Calculated properties

- α-cristobalite SiO2(101) with 4.9 single silanols per nm², etch step (*O)Si(CH3)3 + HF(g) + NH3(g) → *OH + NH3(g) + SiF(CH3)3(g) (HF breaking the last Si-O back bond, with NH3 as the proton's relay), 1.63 nm² cell: HSE06-D3(BJ)//r²SCAN+rVV10 with a ωB97M-V cluster correction (remark: not checked against measurements; other bonds change too) relative energy of the separated products (separated reactants = 0) 0.01 eV, final-state energy relative to the separated reactants (products still adsorbed) -1.12 eV, energy change on desorption of both gaseous product molecules 1.14 eV
- a-Al2O3 with an OH site density of 7.2 sites/nm², reaction O-[C3H9Si]* + MoCl5 → O-MoCl4* + [C3H9Si]Cl at a full inhibitor layer of (dimethylamino)trimethylsilane (bound by SiMe3(NMe2) + H* → SiC3H9* + C2H7N; 2.7 per nm²), 1.11 nm² cell: r²SCAN+rVV10 (remark: one patch of a glass that a learned potential made; the slab has a lower form) Si–Cl distance between the reacting atoms in the transition state 2.44 Å, Mo–O distance between the reacting atoms in the transition state 1.89 Å, Si–O distance between the reacting atoms in the transition state 2.20 Å, Mo–Cl distance between the reacting atoms in the transition state 2.47 Å
- [TiF2(H2O)4]⁺ cation in water, octahedral, doublet: ωB97M-V/SMD//B3LYP-D4 with no outer waters Ti IAO atomic charge 1.47 e, average IAO charge per F ligand -0.59 e, mean IAO fragment charge per aquo ligand 0.18 e, net atomic charge of the most positive H from IAO population analysis 0.443 e, Ti atomic spin density 1.00
- diamond cubic Si (Fd-3m), Al on Si's site, charge -1: PBEsol isotropic on-site force constant of Al 11.1 eV/Å²
- bare monoclinic HfO2(-111), reaction Hf* + 4 iPrOH(g) → Hf vacancy holding 4 H + Hf(OiPr)4(g) at a top Hf atom (originally bonded to 6 O), 1.31 nm² cell: r²SCAN+rVV10 (remark: this method missed its lab check on which materials etch; the last uptake includes an O atom's return to its site) ΔE_overall per atom removed -0.72 eV
- NiCp2 adsorbed on bare TiN(100), coverage 0.86 per nm², intact: vdW-DF2 (remark: at best metastable, as a reacted form is lower in r2SCAN+rVV10) minimum C-Ti distance between adsorbate C and surface Ti 2.75 Å
- P6_3mc ZnO with a substitutional In_Zn concentration of 8.8×10²⁰ cm⁻³ (2.08% of Zn sites), periodic array of neutral dopants, at the undoped r2SCAN lattice, no spin-orbit coupling: HSE06 on r²SCAN geometries (remark: this method missed its lab check) Burstein–Moss shift of the undoped host at the same electron concentration in the rigid-band approximation 1.134 eV, m*_e,opt of the undoped host in the RBA at matched carrier density 0.419 mₑ, bare plasma frequency ω_p of the pristine host under rigid-band n-type doping to the same carrier density 1.70 eV
- H adsorbed on free-standing single-layer 2H-MoS2: dielectric-dependent range-separated hybrid r²SCAN favoured charge state q for E_F in the middle of the gap 1 e, highest accessible stable charge state q 1 e, lower end of the range of stable charges -1 e
- gas-phase dissociative ionization e⁻ + GeH3Et → GeH3 + C2H5⁺ + 2 e⁻: CCSD(T)//ωB97X-D3(BJ) (remark: not checked against measurements) thermochemical reaction threshold ΔE(0 K) 11.28 eV
- reorganized amorphous InGaZnO4 surface with OH termination after HCl adsorption to a coverage of 6.9 nm⁻², removal of one surface atom as H2O(g), 1.16 nm² cell: r²SCAN+rVV10 (remark: not checked against measurements; a rebuilt layer, which a real surface needn't reach; an upper bound; one patch of a glass that a learned potential made) E_removal (easiest site found, any ligands from the surface) 0.76 eV
- bare anatase TiO2(101), O atom (in ClMoO2; bonded to Mo, and to Ti of the surface) of the adsorbed product of the step MoO2Cl2 → MoO2Cl* + Cl*, coverage 0.86 per nm²: r²SCAN ΔSCF on r²SCAN+rVV10 geometries (remark: its lab check passed, but had no case like this; the product may have lower forms) O 1s binding energy (referenced to the vacuum level of the adsorbate-free surface, calibrated to one measured line) 536.51 eV, O 1s relative binding energy (substrate line set to zero) 0.92 eV, O 1s XPS shift due to initial-state effects, measured from the substrate's own peak 0.64 eV, final-state contribution to the O 1s core-level shift relative to the substrate peak 0.28 eV
- adsorbed CH3CH2C(O)CHCHCHCH on Ni(111): rev-vdW-DF2 nearest surface Ni distance from adsorbate C 1.89 Å, nearest surface Ni distance from adsorbate O 1.96 Å, longest intra-adsorbate C-C bond length 1.52 Å, adsorbate C–O bond length 1.32 Å